{"formula": "trigonal HgSbAs", "sg": "P3m1, trigonal", "xc": "r2SCAN+rVV10", "ρλ along the worst axis [×10⁻¹⁶ Ω m²]": 20.5}
{"formula": "tetragonal Sr2PtCu3Ga4", "sg": "P-4m2, tetragonal", "xc": "r2SCAN", "N_4d(E_F) of Sr in states/(eV·Sr atom)": 0.47, "N_5d(E_F) of Pt in states/(eV·Pt atom)": 0.33, "N_3d(E_F) of Cu in states/(eV·Cu atom)": 0.11, "N_4s(E_F) of Ga in states/(eV·Ga atom)": 0.049, "N_4p(E_F) of Ga in states/(eV·Ga atom)": 0.55}
{"formula": "tetragonal GaCrRuO6", "sg": "P4_2nm, tetragonal", "xc": "r2SCAN", "average on-site plus induced spin moment μ_s per Cr [μ_B]": 1.96, "average on-site plus induced spin moment μ_s per Ru [μ_B]": 2.62}
{"formula": "Ca3Mg3In8", "sg": "Immm", "xc": "r2SCAN", "volume [A^3/atom]": 25.9}